Computed values

Task: estimate the r2SCAN+rVV10 result for In2SnSe (I-42d).
Answer: magnetic moment per atom 0.00 μB/atom